[PBEsol ΔSCF on r2SCAN+rVV10 geometries] amorphous SiO2 with 4.1 OH per nm², C atom (in a molecule with no bond to the surface; bonded to 3 H and C) of intact adsorbed EtOH, coverage 0.69 per nm² (remark: its lab check passed, but had no case like this; one small patch, and a learned potential made the glass; the surface is metastable, as it has a lower form): C 1s binding energy (referenced to the vacuum level of the adsorbate-free surface, calibrated to one measured line) = 290.23 eV